Computed values

ωB97X-D3(BJ) predicts that the gas-phase ligand-exchange reaction TaCl₅ + AlH₃ → TaHCl₄ + AlH₂Cl has a Ta-Cl distance (reacting bond in the first reactant) of 2.27 Å, a Ta-Cl Mayer bond order (reacting bond in the first reactant) of 1.22, a Hirshfeld charge on the Ta in the first reactant of 0.61 e, a Al-H distance (reacting bond in the second reactant) of 1.59 Å, a Al-H Mayer bond order (reacting bond in the second reactant) of 0.95 and a Hirshfeld charge on the Al in the second reactant of 0.49 e.
PBE0-D3(BJ) gives gaseous TaCl2(NH2)3 a Ta-Cl distance (centre to ligand) of 2.350 Å, a shortest Ta-N distance (centre to ligand) of 1.942 Å, a longest Ta-N distance (centre to ligand) of 1.980 Å, an intrinsic atomic orbital charge on the central Ta of 1.58 e and a Bader charge on the central Ta of 2.75 e.
ωB97X-D3(BJ) gives the gas-phase ligand-exchange reaction Ta(CH₃)₃Cl₂ + Si₂H₆ → TaH(CH₃)₃Cl + SiH₃SiH₂Cl a Ta-Cl distance (reacting bond in the first reactant) of 2.33 Å, a Ta-Cl Mayer bond order (reacting bond in the first reactant) of 1.11, a Hirshfeld charge on the Ta in the first reactant of 0.68 e, a Si-H distance (reacting bond in the second reactant) of 1.49 Å, a Si-H Mayer bond order (reacting bond in the second reactant) of 0.95 and a Hirshfeld charge on the Si at the reaction site in the second reactant of 0.2 e.
ωB97X-D3(BJ) predicts that gaseous TaClBr2 (name: dibromochlorotantalum) (remark: a ground state's spin is unsure) has a Ta-Cl distance of 2.266 Å, a Ta-Br distance (center to ligand) of 2.430 Å, a Br-Ta-Br angle of 111 degrees, a smallest Br-Ta-Cl angle of 124 degrees and a largest Br-Ta-Cl angle of 125 degrees.
ωB97X-D3(BJ) gives the reactant-side complex in the gas-phase protolytic ligand exchange TaCl₅ + HN(CH₃)₂ → Ta(N(CH₃)₂)Cl₄ + HCl (singlet) a Ta-Cl distance (bond that the reaction breaks) of 2.34 Å, a Ta-Cl Mayer bond order (bond that the reaction breaks) of 1.08, a H-N distance (bond that the reaction breaks) of 1.02 Å, a H-N Mayer bond order (bond that the reaction breaks) of 0.94, a Ta-N distance (bond that the reaction forms) of 2.36 Å and a Ta-N Mayer bond order (bond that the reaction forms) of 0.43.
ωB97X-D3(BJ) predicts that gaseous TaCl(NMe2)⁺ (triplet, cation of: chloro(dimethylamido)tantalum) (remark: a ground state's spin is unsure) has a Ta-Cl distance of 2.236 Å, a Ta-N distance of 1.880 Å and a Cl-Ta-N angle of 127 degrees.